Computed values

GGA-PBEsol predicts that KBi2 (space group Fd-3m) has an electrical resistivity of a square nanowire 8 nm wide at 300 K (with SOC) of 69.8 μΩ·cm.